C32H24N2O2 [C2, No. 5]
functional: r²SCAN+rVV10
2p orbital population per N atom (occupied states): 3.1
occupied N 2p band centre relative to the VBM: -5.57 eV

intermetallic Ca3ScMg4 [P4/mmm, No. 123]
functional: DFT (r2SCAN)
3d orbital population per Sc atom (occupied states): 2.1
occupied Sc 3d band center relative to the Fermi level: -0.86 eV

strontium platinum zinc germanide (SrPtZnGe2) [I-4m2, No. 119]
functional: DFT (r2SCAN)
average partial charge on strontium by Bader partitioning: 1.39 e
average partial charge on platinum by Bader partitioning: -1.04 e
average partial charge on zinc by Bader partitioning: 0.28 e
average partial charge on germanium by Bader partitioning: -0.32 e

BaOs(PO4)2 [C2/m, No. 12]
functional: hybrid DFT (HSE06)
computed band gap: 2.16 eV